| Compound | Symmetry | Case | Method | Result |
|---|---|---|---|---|
| ZnGe<sub>15</sub>Si<sub>16</sub>S<sub>48</sub> | P1 | - | HSE06 hybrid DFT | calculated band gap with SOC 2.93 eV |
| BiSb<sub>3</sub>S<sub>6</sub> | P2<sub>1</sub>/m | gap: HSE06, wavelength: 589, thickness: 500 | HSE06 (with r²SCAN's spin-orbit coupling added) | calculated band gap with SOC 1.27 eV; calculated difference between the minimum direct and fundamental band gaps including spin–orbit coupling 0.10 eV |
| (NH<sub>4</sub>)<sub>8</sub>(TeBr<sub>6</sub>)<sub>3</sub>(TeIBr<sub>5</sub>) | P4mm | - | HSE06+D3 | calculated band gap with SOC 2.12 eV; density 3.63 g/cc; decomposition energy (negative if stable) 2 meV per atom |
| magnesium zinc molybdenum oxide MgZn<sub>11</sub>Mo<sub>12</sub>O<sub>48</sub> | C2 | - | r²SCANh | calculated band gap with SOC 3.43 eV; density 5.67 g/cc; decomposition energy (negative if stable) 3 meV per atom |
| K16Na16ZrO3(TeO3)15 | P3 | - | HSE06 hybrid DFT | calculated band gap with SOC 4.17 eV |
| Ga24ZrSi5O48 | P2/m | - | r²SCANh | calculated band gap with SOC 4.35 eV; density 5.38 g/cc; decomposition energy (negative if stable) 71 meV per atom |
| Ba<sub>16</sub>Al<sub>31</sub>AsO<sub>64</sub> | P1 | - | HSE06 hybrid DFT | calculated band gap with SOC 4.21 eV |
| CaPt7(SO4)8 | P-1 | - | HSE06 hybrid DFT | calculated band gap with SOC 3.62 eV; density 4.90 g/cc; decomposition energy (negative if stable) 34 meV per atom |
| CdSn7Nb8O28 | C2 | - | r²SCANh | calculated band gap with SOC 2.83 eV; density 5.67 g/cc; decomposition energy (negative if stable) 116 meV per atom |
| TlAg<sub>7</sub>B<sub>24</sub>O<sub>40</sub> | P1 | - | r²SCANh | calculated band gap with SOC 3.19 eV; density 4.58 g/cc; decomposition energy (negative if stable) 11 meV per atom |
| Ag8CdZn15B8O32 | I-4 | - | r²SCANh | calculated band gap with SOC 1.77 eV; density 6.36 g/cc; decomposition energy (negative if stable) 47 meV per atom |
| Mg<sub>16</sub>Ti<sub>7</sub>GeO<sub>32</sub> | C2 | - | r²SCANh | calculated band gap with SOC 4.99 eV; density 3.67 g/cc; decomposition energy (negative if stable) 10 meV per atom |